{"formula": "bixbyite indium oxide", "sg": "Ia-3, cubic", "case": "Mg_In–Hf_In pair, charge +1, spin 1/2, on the In site with 6 O at a mean 2.18 Å and the In site with 6 O at a mean 2.19 Å, about C1 symmetry, nucleus: Mg with 6 O at 2.12 to 2.20 Å, part of the defect, 2.18 Å from the atom with the most spin", "xc": "HSE", "remark": "the isotropic part lacks core polarization", "²⁵Mg A-tensor eigenvalue closest to zero [MHz]": 1.57, "intermediate-magnitude principal value of the ²⁵Mg hyperfine tensor [MHz]": 2.25, "largest-magnitude principal value of the ²⁵Mg hyperfine tensor [MHz]": 2.25}
{"formula": "AlH(CH₃)₂* → Al(CH₃)₂* + H* on Al/Ni-terminated NiAl(110) with 3.0 (EtCp) per nm² already adsorbed", "case": "1.64 nm² cell", "xc": "optB88-vdW//rev-vdW-DF2", "remark": "the same calculation in rev-vdW-DF2 missed its lab check on clean surfaces' barriers; the layer rearranges into a higher form than its reference, and a lower one may exist; any barrier to entering the layer is left out", "Ea,app (from the gas-phase reactant) [eV]": -1.08}